| crystal | symmetry | system | functional | remark | surface energy [J/m²] |
|---|---|---|---|---|---|
| Mn5Si3-type Y$_{5}$Si$_{3}$ | - | (0001) facet | r2SCAN | - | 1.21 |
| BaMgTe$_{2}$ | Pnma, no. 62 | (102) facet | r2SCAN | - | 0.45 |
| Pb$_{5}$Ti$_{5}$O$_{14}$ | P1, no. 1 | (101) facet | r²SCAN+U+rVV10 | - | 1.12 |
| AgMoO$_{2}$(AsO$_{4}$) | Pnma, no. 62 | (101) facet | r2SCAN | perhaps lowered by a distortion | 0.39 |
| NaGaSiO$_{4}$ | P6$_{3}$, no. 173 | (10$\bar{1}$0) facet | r2SCAN | - | 1.17 |
| lead bromide iodide | Pnma, no. 62 | (201) facet | r²SCAN+rVV10 | - | 0.25 |
| Ba3Sb2O8 | R-3m | (10-11) surface | r2SCAN | - | 0.60 |
| Hf3Si2 | P4/mbm | (201) surface | PBEsol | - | 2.22 |
| ScCu$_{4}$Al | Cmmm, no. 65 | (130) facet | r2SCAN | - | 1.68 |
| RaTi$_{2}$O$_{5}$ | Pnma, no. 62 | (001) facet | r2SCAN | - | 0.74 |
| Pb$_{24}$O$_{23}$Se | Amm2, no. 38 | (010) facet | r²SCAN+rVV10 | - | 0.76 |
| La$_{5}$Ge$_{3}$N | P6$_{3}$/mcm, no. 193 | (10$\bar{1}$1) facet | r²SCAN+rVV10 | perhaps lowered by a distortion | 1.08 |
| Ti$_{2}$Ta$_{4}$Nb$_{5}$ | P$\bar{1}$, no. 2 | (01$\bar{4}$) facet | r2SCAN | - | 2.28 |
| Ti$_{6}$ON$_{2}$ | Pnnm, no. 58 | (113) facet | r2SCAN | - | 2.28 |
| TaNiSi | Pnma, no. 62 | (001) facet, without spin polarization | r2SCAN | - | 2.82 |
| BiOS | Cmce, no. 64 | (111) facet | r²SCAN+rVV10 | - | 0.55 |
| Ca2MgWO6 | P21/c | (11-3) surface | r2SCAN | - | 1.31 |
| SrCu2Sn2 | C2/m | (40-1) surface | r2SCAN | - | 0.62 |
| LAMOX | P1, no. 1 | (100) facet | r²SCAN+rVV10 | - | 0.79 |
| RbCu$_{4}$S$_{3}$ | P4/mmm, no. 123 | (001) facet | r2SCAN | - | 0.37 |
| Sr$_{5}$La$_{6}$Nb$_{4}$O$_{24}$ | C2/c, no. 15 | (021) facet | r2SCAN | - | 1.04 |
| Cu2ZnSnS4 | I-4 | (213) surface | r2SCAN | may be polar | 0.55 |
| Ca$_{3}$Ni$_{2}$Al$_{9}$ | Immm, no. 71 | (123) facet, without spin polarization | r²SCAN+rVV10 | perhaps lowered by a distortion | 1.18 |
| ZrMnIr | Imma | (121) surface | r2SCAN | - | 2.24 |
| Ca$_{2}$AsI | R$\bar{3}$m, no. 166 | (0001) facet, alt. termination | r²SCAN+rVV10 | may be polar | 0.93 |
| ScMnSi$_{2}$ | Pbam, no. 55 | (001) facet | r2SCAN | - | 1.70 |
| Cu4HfTe4 | P-43m | (100) surface | r²SCAN+rVV10 | may be polar | 1.09 |
| A15 V$_{3}$Sb | Pm$\bar{3}$n, no. 223 | (210) facet | r2SCAN | - | 2.25 |
| LiSc2GaO | P4/mmm | (102) surface | r2SCAN | - | 1.62 |
| In$_{4}$As$_{3}$S | I$\bar{4}$2m, no. 121 | (112) facet | r²SCAN+rVV10 | - | 0.58 |
| Tl6Te3S | C2/m | (31-1) surface | r2SCAN | - | 0.17 |
| ZrNiGe$_{2}$ | Pbam, no. 55 | (010) facet, without spin polarization | r2SCAN | - | 1.40 |